chd adsorbed on Ru(0001) precovered with 1.3 dmbd per nm², 1.59 nm² cell, chd: 1,3-cyclohexadiene, dmbd: 2,3-dimethylbutadiene; optB88-vdW//rev-vdW-DF2 (remark: the same calculation in rev-vdW-DF2 missed its lab check on clean surfaces); E_ads (negative if bound): -2.09 eV
CO on zincblende ZnS(110), H2S coverage one per top Zn with 1/3 dissociative (SH + H), undissociated, 0.82 molecules/nm²; HSE06-D3//r²SCAN+rVV10 (remark: not checked against measurements; the surface is metastable, as it has a lower form); adsorption energy E_ads (negative = exothermic): -0.22 eV
SiH3N(CH3)2 adsorbed on the mixed cobalt/silicon-terminated (100) face of CoSi already covered with 3.4 CO species per square nanometer, slab cell with a surface area of 1.17 nm²; rev-vdW-DF2 (remark: this method missed its lab check on clean surfaces; an adsorbed state may be short-lived; it may split as it lands); E_ads (negative if bound): -2.26 eV
HNMe2 adsorbed on hydroxylated tetragonal SrTiO3(001), SrO-ended, with 3.3 OH that bridge two Sr and 3.3 lattice OH per nm², coverage 0.83 per nm², intact; HSE06-D3//r²SCAN+rVV10 (remark: not checked against measurements; the real surface's reconstruction is left out; the surface is metastable, as it has a lower form); adsorption energy E_ads (negative = exothermic): -0.92 eV